* InB2N3, free-standing 2D crystal, uniaxially strained in-plane by +0.75%, normal to a shortest lattice vector: HSE06 calculated smallest valence-to-conduction band gap at the same k-point 4.368 eV
* MgCdGe2O4 (space group R3m): r2SCAN+rVV10 calculated smallest valence-to-conduction band gap at the same k-point 1.406 eV
* Al2SeS (space group P-6m2): PBE+D3(BJ) average volume per atom 23.0 Å³/atom
* sodium mercury oxide Na2HgO2 (space group I4/mmm): PW91 electron effective mass 0.55 m₀
* potassium lanthanum palladium oxide KLaPdO3 (space group C2/m), (010)-plane biaxial strain: -1.6%: PBE cell length a 13.29 Å, b-axis lattice constant 4.029 Å, unit-cell parameter c 7.504 Å, mass per unit volume 5.701 g/cm3, mean nearest-neighbour (NN) spacing 2.194 Å, smallest first-neighbour distance of palladium 2.028 Å
* gamma-HMnO2 (space group P2_1/c), strained +2.25% in shear between [100] and [010]: PBEsol net spin moment 0.00 μB per atom
* Bi2PSe3 (space group P3m1): PBE+D3(BJ) mass per unit volume 7.388 g/cm3, mean nearest-neighbour (NN) spacing 2.803 Å, cell length a 4.025 Å, unit-cell parameter c 21.98 Å, d_avg (P site to first-shell neighbours) 2.709 Å
* LaYSc2O6 (space group P-3m1): MACE-MPA-0 (machine-learned potential) isotropic shear modulus μ (Hill approximation) 61.73 GPa, Hill Young's modulus E_H 161.7 GPa, elastic constant C11 217.4 GPa, elastic constant C12 111.2 GPa, elastic constant C13 104.7 GPa, elastic constant C33 200.3 GPa
* Co-Ag compound CoAg (space group P-6m2): PBE cell length a 2.719 Å, unit-cell parameter c 4.581 Å, mass per unit volume 9.446 g/cm3, mean nearest-neighbour (NN) spacing 2.719 Å
* potassium hafnium molybdenum oxide K2HfMoO6 (space group P4/mmm): r²SCAN average volume per atom 13.0 Å³/atom
* gadolinium cobalt boride GdCo3B2 (space group P6/mmm), uniaxial strain ∥ [0001]: +3%: SevenNet-l3i5 (machine-learned potential) strain-induced change in total energy 3.622 meV/atom, stress along the uniaxial loading direction (positive for tension) 3.674 GPa
* Sn4Si4C5Ge3 (space group Pm): PBEsol average volume per atom 16.8 Å³/atom
* ScB3N4 (space group P-43m), at the lattice parameters of AlB3N4: PBEsol mean nearest-neighbour (NN) spacing 1.630 Å, mean bond length between the Sc site and its 4 nearest neighbours 1.864 Å
* GeSSe, free-standing 2D crystal, both in-plane lattice constants changed by -2%: HSE06+D3(BJ) calculated band gap 0.44 eV
* molybdenum rhenium selenide MoReSe4, free-standing 2D crystal: PBE average DOS within approximately ±0.2 eV of the Fermi level 0.485 states/eV per atom
* AgInBr2 (space group P-3m1), +3% biaxial strain in the (0001) plane: optB88-vdW strain-induced change in total energy 4.951 meV/atom, mean in-plane normal stress in the tension-positive convention 0.908 GPa